| Compound | Space group | Case | Theory | Result |
|---|---|---|---|---|
| HfZrO4 | Pc | Sr on Hf's site next to W on Hf's site, polar orthorhombic phase, Hf and Zr in alternate (001) planes, charge -2, spin 1, about C1 symmetry | DD-PBE0 on HSE06 geometries | combined contribution of all hafnium atoms to the net spin magnetisation 0.02 electrons; combined contribution of all oxygen atoms to the net spin magnetisation 0.42 electrons; combined contribution of all strontium atoms to the net spin magnetisation 0.00 electrons; combined contribution of all tungsten atoms to the net spin magnetisation 1.49 electrons; combined contribution of all zirconium atoms to the net spin magnetisation 0.07 electrons |
| monoclinic HfO₂ | P2₁/c, no. 14 | defect pair of a substitutional W impurity at the Hf site and a substitutional Sc impurity at the Hf site, q = +2, S = 1/2, approximately C1 symmetry | r²SCAN on HSE06 geometries | combined contribution of all hafnium atoms to the net spin magnetisation -0.04 electrons; combined contribution of all oxygen atoms to the net spin magnetisation 1.05 electrons; combined contribution of all scandium atoms to the net spin magnetisation -0.01 electrons; combined contribution of all tungsten atoms to the net spin magnetisation 0.00 electrons |